First-principles data

Crystal & System & Method & Remark & Gibbs free energy change for the reaction at 25 °C [kJ/mol] \\
\hline
Cl2 + SiH2(SiH3)2 reaction yielding HCl + SiHCl(SiH3)2 in water & non-ionized species at 1 mol·L⁻¹ in pure water, solvent not modeled explicitly & LC-ωPBE-D3(BJ)/SMD//B3LYP-D4 & checked against only a few measurements & -276.9 \\
reaction between H2O2 and Ga(OH)2(NHGa(OH)2(H2O))(H2O) in water yielding Ga(OH)2(OOH)(H2O) and Ga(OH)2(NH2)(H2O) & non-ionized species at 1 mol·L⁻¹ in pure water, solvent not modeled explicitly & PBE0-D3(BJ)/SMD//B3LYP-D4 & checked against only a few measurements & 5.5 \\